Computed values

Crystal, System, Theory, Remark, Result
non-crystalline In–Ga–Zn oxide with [In]:[Ga]:[Zn] = 1:4:1, "Ga atom (bonded to 5 O; to 4 O without the defect; 3.27 Å from the defect) at interstitial H (charge -1; as H on metal; nearest metals Ga at 1.6 Å, Ga at 1.6 Å, Ga at 2.5 Å, Ga at 3.1 Å and Ga at 3.3 Å)", LAK on r²SCAN geometries, such values missed their lab check; a learned potential made the glass; usually not the lowest form at this charge; includes a lasting rearrangement of the glass, quadrupole coupling C_Q of ⁷¹Ga 15.0 MHz
amorphous indium-gallium oxide (1:5 In:Ga), "Ga atom (bonded to 5 O at 1.84 to 2.27 Å), defect-free, melt-quenched sample 5", r²SCAN with semicore states, "such values missed their lab check; a learned potential made the glass; the sign means little, as η is near 1", quadrupole coupling C_Q of ⁷¹Ga -18.7 MHz
amorphous gallium-zinc oxide (2:1 Ga:Zn), "Ga atom (bonded to 4 O at 1.80 to 1.90 Å), defect-free, melt-quenched sample 7", r²SCAN with semicore states, such values missed their lab check; a learned potential made the glass, quadrupole coupling C_Q of ⁷¹Ga -13.8 MHz
amorphous gallium-zinc oxide (1:1 Ga:Zn), "Ga atom (bonded to 4 O; 2.71 Å from the defect) at interstitial H (charge +1; as a hydroxyl; nearest metals Zn at 2.4 Å, Zn at 2.4 Å, Zn at 2.6 Å, Ga at 2.7 Å and Zn at 2.7 Å)", HSE06 on r²SCAN geometries, such values missed their lab check; a learned potential made the glass; includes a lasting rearrangement of the glass, quadrupole coupling C_Q of ⁷¹Ga 9.8 MHz
amorphous Ga2O3, "Ga atom (bonded to 5 O; 3.53 Å from the defect) at an O vacancy with one H 3.0 Å away (charge -1; as H on metal; the missing O was bonded to 3 Ga; the metals nearest to the vacant site are Ga at 1.0 Å, Ga at 1.8 Å, Ga at 2.5 Å, Ga at 3.0 Å and Ga at 3.2 Å)", HSE06 on r²SCAN geometries, such values missed their lab check; a learned potential made the glass; metals trap two of the electrons; includes a lasting rearrangement of the glass, quadrupole coupling C_Q of ⁷¹Ga 20.4 MHz
amorphous indium-gallium oxide (1:2 In:Ga), "Ga atom (bonded to 4 O; 3.58 Å from the defect) at an O vacancy (charge +2; the missing O was bonded to 1 In and 2 Ga; nearest metals Ga at 1.8 Å, In at 2.1 Å, Ga at 2.6 Å, Ga at 3.2 Å and In at 3.3 Å)", HSE06 on r²SCAN geometries, such values missed their lab check; a learned potential made the glass; includes a lasting rearrangement of the glass, quadrupole coupling C_Q of ⁷¹Ga 17.7 MHz
non-crystalline In–Ga–Zn oxide with [In]:[Ga]:[Zn] = 2:3:1, "Ga atom (bonded to 5 O at 1.86 to 2.03 Å), defect-free, melt-quenched sample 3", r²SCAN with semicore states, such values missed their lab check; a learned potential made the glass, quadrupole coupling C_Q of ⁷¹Ga -12.7 MHz
amorphous indium-gallium oxide (3:1 In:Ga), "Ga atom (bonded to 4 O; 3.67 Å from the defect) at an O vacancy (charge +2; the missing O was bonded to 3 In and 1 Ga; nearest metals In at 2.1 Å, Ga at 2.4 Å, In at 2.5 Å, In at 2.7 Å and Ga at 3.3 Å)", LAK on r²SCAN geometries, such values missed their lab check; a learned potential made the glass, quadrupole coupling C_Q of ⁷¹Ga -23.8 MHz
amorphous Ga-Zn oxide (Ga:Zn = 5:1), "Ga atom (bonded to 4 O at 1.80 to 1.88 Å) (the higher in coupling of 2 such), defect-free, quenched sample 7", r²SCAN with semicore states, such values missed their lab check; a learned potential made the glass, quadrupole coupling C_Q of ⁷¹Ga 14.7 MHz
amorphous InGaZnO4, "Ga atom (bonded to 4 O; 3.96 Å from the defect) at an O vacancy with one H 3.4 Å away (charge -1; as H on metal; the missing O was bonded to 3 In and 1 Ga; the metals nearest to the vacant site are Ga at 1.5 Å, Zn at 1.9 Å, Ga at 2.2 Å, Zn at 3.2 Å and Ga at 3.3 Å)", LAK on r²SCAN geometries, "such values missed their lab check; a learned potential made the glass; metals trap two of the electrons, and in HSE06 such forms are almost never as stable as charge +1", quadrupole coupling C_Q of ⁷¹Ga -14.2 MHz
amorphous In-Ga oxide (In:Ga = 1:1), "Ga atom (bonded to 5 O; 3.86 Å from the defect) at an O vacancy holding one H (charge +1; as H on metal; the missing O was bonded to 1 In and 2 Ga; nearest metals Ga at 1.9 Å, Ga at 1.9 Å, In at 2.4 Å, In at 3.4 Å and Ga at 3.5 Å)", r2SCAN, such values missed their lab check; a learned potential made the glass, quadrupole coupling C_Q of ⁷¹Ga -10.9 MHz; field-gradient asymmetry η 0.74
amorphous indium-gallium oxide (2:1 In:Ga), "Ga atom (bonded to 5 O; 1.98 Å from the defect) at an O vacancy (charge +2; the missing O was bonded to 2 In and 1 Ga; nearest metals Ga at 2.0 Å, In at 2.2 Å, In at 2.6 Å, In at 3.0 Å and Ga at 3.4 Å)", LAK on r²SCAN geometries, such values missed their lab check; a learned potential made the glass, quadrupole coupling C_Q of ⁷¹Ga -21.7 MHz
non-crystalline In–Ga–Zn oxide with [In]:[Ga]:[Zn] = 3:2:1, "Ga atom (bonded to 4 O; 3.29 Å from the defect) at interstitial H (charge -1; as a hydroxyl; nearest metals Ga at 2.4 Å, Ga at 2.5 Å, In at 2.6 Å, In at 2.9 Å and Ga at 3.3 Å)", r2SCAN, "such values missed their lab check; a learned potential made the glass; metals trap two of the electrons, and in HSE06 such forms are almost never as stable as charge +1", quadrupole coupling C_Q of ⁷¹Ga -9.2 MHz; field-gradient asymmetry η 0.79
non-crystalline In–Ga–Zn oxide with [In]:[Ga]:[Zn] = 5:1:6, "Ga atom (bonded to 5 O; to 4 O without the defect; 3.48 Å from the defect) at an O vacancy (charge 0; the missing O was bonded to 4 Zn; nearest metals Zn at 1.6 Å, Zn at 1.6 Å, Zn at 1.7 Å, Zn at 2.1 Å and Ga at 3.5 Å)", r2SCAN, "such values missed their lab check; a learned potential made the glass; the sign means little, as η is near 1", quadrupole coupling C_Q of ⁷¹Ga -13.4 MHz; field-gradient asymmetry η 0.99
non-crystalline In–Ga–Zn oxide with [In]:[Ga]:[Zn] = 3:1:1, "Ga atom (neighbours O at 1.83, 1.84 and 1.86 Å; H at 1.54 Å; nearest metal In at 2.94 Å; 1.54 Å from the defect) at an O vacancy with one H 3.4 Å away (charge -1; as H on metal; the missing O was bonded to 2 In, 1 Ga and 1 Zn; the metals nearest to the vacant site are In at 1.9 Å, In at 1.9 Å, In at 2.5 Å, Zn at 2.5 Å and Ga at 3.3 Å)", r2SCAN, "such values missed their lab check; a learned potential made the glass; metals trap two of the electrons, and in HSE06 such forms are almost never as stable as charge +1; the sign means little, as η is near 1", quadrupole coupling C_Q of ⁷¹Ga 18.7 MHz; field-gradient asymmetry η 0.90
amorphous Ga-Zn oxide (Ga:Zn = 1:2), "Ga atom (bonded to 4 O; 3.09 Å from the defect) at an O vacancy with one H 4.0 Å away (charge -1; as H on metal; the missing O was bonded to 1 Ga and 2 Zn; the metals nearest to the vacant site are Zn at 1.4 Å, Zn at 1.7 Å, Ga at 2.1 Å, Ga at 3.1 Å and Zn at 3.2 Å)", r2SCAN, "such values missed their lab check; a learned potential made the glass; metals trap two of the electrons, and in HSE06 such forms are almost never as stable as charge +1", quadrupole coupling C_Q of ⁷¹Ga -4.9 MHz; field-gradient asymmetry η 0.49
non-crystalline In–Ga–Zn oxide with [In]:[Ga]:[Zn] = 2:1:3, "Ga atom (bonded to 5 O; 3.99 Å from the defect) at an O vacancy holding one H (charge +1; as H on metal; the missing O was bonded to 1 Ga and 2 Zn; nearest metals Ga at 1.8 Å, Zn at 1.9 Å, Zn at 2.1 Å, Zn at 2.9 Å and Ga at 3.3 Å)", LAK on r²SCAN geometries, such values missed their lab check; a learned potential made the glass, quadrupole coupling C_Q of ⁷¹Ga 17.7 MHz
non-crystalline In–Ga–Zn oxide with [In]:[Ga]:[Zn] = 1:3:6, "Ga atom (bonded to 4 O; 3.26 Å from the defect) at an O vacancy (charge +2; the missing O was bonded to 2 Ga and 2 Zn; nearest metals Zn at 2.1 Å, Ga at 2.5 Å, Zn at 2.5 Å, Ga at 3.3 Å and Ga at 3.3 Å)", LAK on r²SCAN geometries, such values missed their lab check; a learned potential made the glass; includes a lasting rearrangement of the glass, quadrupole coupling C_Q of ⁷¹Ga 9.2 MHz
amorphous In-Ga-Zn oxide (In:Ga:Zn = 4:1:1), "Ga atom (bonded to 4 O; 2.85 Å from the defect) at interstitial H (charge +1; as a hydroxyl; nearest metals Zn at 2.4 Å, Zn at 2.5 Å, In at 2.6 Å, Ga at 2.6 Å and Ga at 2.8 Å)", HSE06 on r²SCAN geometries, "such values missed their lab check; a learned potential made the glass; the sign means little, as η is near 1", quadrupole coupling C_Q of ⁷¹Ga 11.7 MHz
amorphous In-Ga-Zn oxide (In:Ga:Zn = 1:2:1), "Ga atom (bonded to 4 O; 3.98 Å from the defect) at an O vacancy holding two H (charge +2; as one H on metal and a hydroxyl; the missing O was bonded to 1 In, 1 Ga and 1 Zn; nearest metals Zn at 1.9 Å, Ga at 2.1 Å, In at 2.9 Å, Ga at 3.3 Å and Ga at 3.3 Å)", HSE06 on r²SCAN geometries, such values missed their lab check; a learned potential made the glass, quadrupole coupling C_Q of ⁷¹Ga -12.0 MHz
amorphous gallium-zinc oxide (1:5 Ga:Zn), "Ga atom (bonded to 4 O at 1.83 to 1.91 Å), defect-free, melt-quenched sample 6", LAK on r²SCAN geometries, such values missed their lab check; a learned potential made the glass, quadrupole coupling C_Q of ⁷¹Ga 7.3 MHz
non-crystalline In–Ga–Zn oxide with [In]:[Ga]:[Zn] = 1:3:2, "Ga atom (bonded to 4 O; 3.25 Å from the defect) (the 3rd highest in coupling of 3 such) at interstitial H (charge -1; as a hydroxyl; nearest metals Ga at 2.4 Å, Zn at 2.4 Å, In at 2.7 Å, Ga at 3.0 Å and Ga at 3.0 Å)", LAK on r²SCAN geometries, "such values missed their lab check; a learned potential made the glass; metals trap two of the electrons, and in HSE06 such forms are almost never as stable as charge +1; the sign means little, as η is near 1", quadrupole coupling C_Q of ⁷¹Ga -18.6 MHz